Calculated properties

Task: estimate the DFT-r2SCAN result for Mg<sub>4</sub>IrCu<sub>3</sub> in P4/mmm, tetragonal.
Answer: K<sub>0</sub> 93 GPa

Q: What does DFT-r2SCAN give for Sr<sub>3</sub>Au<sub>9</sub>In<sub>2</sub> in Immm, orthorhombic?
A: The K<sub>0</sub> is 78 GPa.

Task: estimate the DFT-r2SCAN result for L10 TiGa in P4/mmm.
Answer: K<sub>0</sub> 128 GPa

Task: estimate the r2SCAN+rVV10 result for ScIn<sub>2</sub>Se<sub>4</sub> in R-3m, rhombohedral.
Answer: K<sub>0</sub> 35 GPa

Task: estimate the r2SCAN+rVV10 result for C<sub>14</sub>H<sub>18</sub>Cl<sub>4</sub>MoN<sub>2</sub> in C2/m, monoclinic.
Answer: K<sub>0</sub> 14 GPa

Q: What does DFT-r2SCAN give for Zr2CoRu in P4/mmm?
A: The K<sub>0</sub> is 161 GPa.

Task: estimate the r2SCAN+rVV10 result for Bi<sub>2</sub>Te in I4<sub>1</sub>/amd, tetragonal.
Answer: K<sub>0</sub> 49 GPa

Task: estimate the DFT-r2SCAN result for RuNbO<sub>4</sub> in I4<sub>1</sub>md, tetragonal.
Answer: K<sub>0</sub> 249 GPa